amorphous indium-gallium oxide (1:2 In:Ga), O atom (bonded to 2 In and 1 Ga; 3.66 Å from the defect) at an O vacancy holding two H (charge +2; as one H on metal and a hydroxyl; the missing O was bonded to 2 In and 1 Ga; nearest metals Ga at 1.9 Å, In at 2.3 Å, In at 2.4 Å, In at 3.4 Å and Ga at 3.5 Å)
functional: r2SCAN
remark: not checked against measurements; a learned potential made the glass; includes a lasting rearrangement of the glass; without the cell's charged background, about 0.2 eV higher per unit of positive charge; with the core hole its sign may differ
O 1s binding energy shift in the initial-state approximation, relative to the O mean in the pristine film: -0.03 eV
initial-state ΔBE(O 1s) vs. the same atom without the defect: 0.10 eV

a-In–Ga–Zn–O with cation ratio In:Ga:Zn = 1:4:1, O atom (bonded to 1 In and 2 Ga; 2.61 Å from the defect) at an O vacancy holding two H (charge +2; as one H on metal and a hydroxyl; the missing O was bonded to 2 Ga and 1 Zn; nearest metals Ga at 1.9 Å, Ga at 2.2 Å, Zn at 2.6 Å, Ga at 3.0 Å and Ga at 3.6 Å)
functional: r2SCAN
remark: not checked against measurements; a learned potential made the glass; without the cell's charged background, about 0.2 eV higher per unit of positive charge; with the core hole its sign may differ
O 1s binding energy shift in the initial-state approximation, relative to the O mean in the pristine film: 0.26 eV
initial-state ΔBE(O 1s) vs. the same atom without the defect: 0.10 eV

amorphous In-Zn oxide (In:Zn = 1:3), O atom (bonded to 1 In and 4 Zn; 2.77 Å from the defect) at an O vacancy holding one H (charge -1; as H on metal; the missing O was bonded to 1 In and 3 Zn; nearest metals Zn at 1.9 Å, Zn at 2.0 Å, Zn at 2.1 Å, In at 2.2 Å and Zn at 3.1 Å)
functional: r2SCAN
remark: not checked against measurements; a learned potential made the glass; it may ionize in a larger cell; metals trap two of the electrons, and in HSE06 such forms are almost never as stable as charge +1; without the cell's charged background, about 0.2 eV higher per unit of positive charge; with the core hole its sign may differ
O 1s binding energy shift in the initial-state approximation, relative to the O mean in the pristine film: -0.19 eV
initial-state ΔBE(O 1s) vs. the same atom without the defect: -0.05 eV

amorphous indium-zinc oxide (5:1 In:Zn), O atom (bonded to 4 In; 3.51 Å from the defect) at an O vacancy with one H 3.4 Å away (charge -1; as H on metal; the missing O was bonded to 3 In and 1 Zn; the metals nearest to the vacant site are In at 1.7 Å, In at 2.0 Å, In at 2.4 Å, In at 2.5 Å and Zn at 3.7 Å)
functional: r2SCAN
remark: not checked against measurements; a learned potential made the glass; the structure isn't a minimum in HSE06; it may ionize in a larger cell; metals trap two of the electrons, and in HSE06 such forms are almost never as stable as charge +1; without the cell's charged background, about 0.2 eV higher per unit of positive charge; with the core hole its sign may differ
O 1s binding energy shift in the initial-state approximation, relative to the O mean in the pristine film: 0.32 eV
initial-state ΔBE(O 1s) vs. the same atom without the defect: 0.37 eV

amorphous indium-gallium oxide (2:1 In:Ga), O atom (bonded to 2 In and 1 Ga; 3.84 Å from the defect) at an O vacancy (charge 0; the missing O was bonded to 2 In and 1 Ga; nearest metals In at 1.7 Å, In at 1.9 Å, Ga at 2.0 Å, In at 3.6 Å and In at 3.8 Å)
functional: r2SCAN
remark: not checked against measurements; a learned potential made the glass; with the core hole its sign may differ
O 1s binding energy shift in the initial-state approximation, relative to the O mean in the pristine film: 0.09 eV
initial-state ΔBE(O 1s) vs. the same atom without the defect: 0.02 eV

amorphous gallium-zinc oxide (5:1 Ga:Zn), O atom (bonded to 2 Ga and 1 Zn; 2.71 Å from the defect) at an O vacancy holding one H (charge +1; as H on metal; the missing O was bonded to 3 Ga; nearest metals Ga at 1.6 Å, Ga at 1.9 Å, Ga at 2.3 Å, Ga at 3.2 Å and Ga at 3.6 Å)
functional: r2SCAN
remark: not checked against measurements; a learned potential made the glass; includes a lasting rearrangement of the glass; without the cell's charged background, about 0.2 eV higher per unit of positive charge; with the core hole its sign may differ
O 1s binding energy shift in the initial-state approximation, relative to the O mean in the pristine film: -0.03 eV
initial-state ΔBE(O 1s) vs. the same atom without the defect: -0.12 eV

a-In–Ga–Zn–O with cation ratio In:Ga:Zn = 10:1:1, O atom (bonded to 2 In and 1 Ga; 3.69 Å from the defect) at an O vacancy (charge +2; the missing O was bonded to 2 In and 1 Ga; nearest metals Ga at 2.1 Å, In at 2.4 Å, In at 2.4 Å, Zn at 2.9 Å and In at 3.5 Å)
functional: r2SCAN
remark: not checked against measurements; a learned potential made the glass; without the cell's charged background, about 0.2 eV higher per unit of positive charge; with the core hole its sign may differ
O 1s binding energy shift in the initial-state approximation, relative to the O mean in the pristine film: 0.28 eV
initial-state ΔBE(O 1s) vs. the same atom without the defect: 0.41 eV

amorphous indium-gallium oxide (3:1 In:Ga), O atom (of a hydroxyl; neighbours In at 2.17 Å (which has 6 O), In at 2.20 Å (6 O); H at 0.972 Å; 0.97 Å from the defect) at interstitial H (charge -1; as a hydroxyl; nearest metals In at 2.4 Å, In at 2.6 Å, In at 2.8 Å, In at 2.8 Å and In at 3.5 Å)
functional: r2SCAN
remark: not checked against measurements; a learned potential made the glass; it may ionize in a larger cell; metals trap two of the electrons, and in HSE06 such forms are almost never as stable as charge +1; includes a lasting rearrangement of the glass; without the cell's charged background, about 0.2 eV higher per unit of positive charge; with the core hole its sign may differ
O 1s binding energy shift in the initial-state approximation, relative to the O mean in the pristine film: 0.71 eV
initial-state ΔBE(O 1s) vs. the same atom without the defect: 0.64 eV

amorphous Ga-Zn oxide (Ga:Zn = 1:5), O atom (bonded to 1 Ga and 2 Zn; 3.79 Å from the defect) at an O vacancy with one H 2.8 Å away (charge -1; as H on metal; the missing O was bonded to 1 Ga and 2 Zn; the metals nearest to the vacant site are Zn at 1.5 Å, Ga at 1.6 Å, Zn at 1.9 Å, Zn at 3.2 Å and Zn at 3.5 Å)
functional: r2SCAN
remark: not checked against measurements; a learned potential made the glass; metals trap two of the electrons, and in HSE06 such forms are almost never as stable as charge +1; without the cell's charged background, about 0.2 eV higher per unit of positive charge; with the core hole its sign may differ
O 1s binding energy shift in the initial-state approximation, relative to the O mean in the pristine film: -0.08 eV
initial-state ΔBE(O 1s) vs. the same atom without the defect: -0.06 eV

a-InGaZnO₄ (cooling rate 3 K/ps), O vacancy holding two H (charge +2)
functional: r2SCAN
remark: not checked against measurements; a learned potential made the glass; without the cell's charged background, about 0.2 eV higher per unit of positive charge; with the core hole its sign may differ; some sites include a lasting rearrangement of the glass
average over 8 defect sites of the mean initial-state O 1s core-level binding-energy shift of non-hydroxyl O atoms within 4 Å of the defect, relative to the same atoms without the defect: 0.16 eV
minimum over 8 defect sites of the mean initial-state O 1s core-level binding-energy shift of non-hydroxyl O atoms within 4 Å of the defect, relative to the same atoms without the defect: 0.02 eV
initial-state O 1s core-electron binding energy shift (ΔCEBE) from the same atoms in the defect-free host, averaged over non-hydroxyl O within 4 Å of the defect, maximum of 8 sites sampled: 0.24 eV

a-In–Ga–Zn–O with cation ratio In:Ga:Zn = 2:3:1, O atom (bonded to 3 In and 1 Ga; 2.53 Å from the defect) at an O vacancy with one H 5.5 Å away (charge +1; as H on metal; the missing O was bonded to 1 In and 2 Ga; the metals nearest to the vacant site are Ga at 1.8 Å, Ga at 2.1 Å, In at 2.3 Å, Ga at 2.8 Å and Ga at 3.3 Å)
functional: r2SCAN
remark: not checked against measurements; a learned potential made the glass; without the cell's charged background, about 0.2 eV higher per unit of positive charge; with the core hole its sign may differ
O 1s binding energy shift in the initial-state approximation, relative to the O mean in the pristine film: -0.01 eV
initial-state ΔBE(O 1s) vs. the same atom without the defect: 0.09 eV

amorphous Ga-Zn oxide (Ga:Zn = 2:1), O atom (bonded to 3 Ga; 2.70 Å from the defect) at an O vacancy holding two H (charge +2; as one H on metal and a hydroxyl; the missing O was bonded to 2 Ga and 1 Zn; nearest metals Zn at 1.7 Å, Ga at 1.8 Å, Ga at 3.1 Å, Ga at 3.3 Å and Ga at 3.3 Å)
functional: r2SCAN
remark: not checked against measurements; a learned potential made the glass; includes a lasting rearrangement of the glass; without the cell's charged background, about 0.2 eV higher per unit of positive charge; with the core hole its sign may differ
O 1s binding energy shift in the initial-state approximation, relative to the O mean in the pristine film: 0.44 eV
initial-state ΔBE(O 1s) vs. the same atom without the defect: 0.01 eV

amorphous gallium-zinc oxide (1:1 Ga:Zn), O atom (neighbours Ga at 1.84 Å (which has 4 O), Ga at 1.86 Å (4 O), Zn at 1.95 Å (4 O)), defect-free, quenched sample 6
functional: r2SCAN
remark: not checked against measurements; a learned potential made the glass
O 1s binding energy shift in the initial-state approximation, relative to the O mean in the pristine film: 0.31 eV

a-In–Ga–Zn–O with cation ratio In:Ga:Zn = 1:2:1, O atom (bonded to 1 Ga and 3 Zn; to 1 Ga and 2 Zn without the defect; 3.02 Å from the defect) at interstitial H (charge -1; as a hydroxyl; nearest metals Zn at 2.3 Å, Zn at 2.4 Å, Zn at 2.6 Å, Ga at 2.8 Å and Ga at 3.5 Å)
functional: r2SCAN
remark: not checked against measurements; a learned potential made the glass; metals trap two of the electrons, and in HSE06 such forms are almost never as stable as charge +1; includes a lasting rearrangement of the glass; without the cell's charged background, about 0.2 eV higher per unit of positive charge; with the core hole its sign may differ
O 1s binding energy shift in the initial-state approximation, relative to the O mean in the pristine film: -0.45 eV
initial-state ΔBE(O 1s) vs. the same atom without the defect: 0.18 eV

a-In–Ga–Zn–O with cation ratio In:Ga:Zn = 1:1:4, O atom (bonded to 1 In, 2 Ga and 1 Zn; 2.53 Å from the defect) at interstitial H (charge -1; as H on metal; nearest metals Zn at 1.8 Å, Ga at 1.8 Å, Zn at 2.2 Å, Zn at 2.5 Å and Zn at 2.7 Å)
functional: r2SCAN
remark: not checked against measurements; a learned potential made the glass; usually not the lowest form at this charge; without the cell's charged background, about 0.2 eV higher per unit of positive charge; with the core hole its sign may differ
O 1s binding energy shift in the initial-state approximation, relative to the O mean in the pristine film: 0.53 eV
initial-state ΔBE(O 1s) vs. the same atom without the defect: -0.07 eV

a-In–Ga–Zn–O with cation ratio In:Ga:Zn = 5:1:3, O atom (bonded to 3 In and 1 Zn; 3.86 Å from the defect) at interstitial H (charge +1; as a hydroxyl; nearest metals Zn at 2.4 Å, Zn at 2.5 Å, Zn at 2.5 Å, In at 2.6 Å and In at 2.7 Å)
functional: r2SCAN
remark: not checked against measurements; a learned potential made the glass; the structure isn't a minimum in HSE06; includes a lasting rearrangement of the glass; without the cell's charged background, about 0.2 eV higher per unit of positive charge; with the core hole its sign may differ
O 1s binding energy shift in the initial-state approximation, relative to the O mean in the pristine film: 0.05 eV
initial-state ΔBE(O 1s) vs. the same atom without the defect: -0.10 eV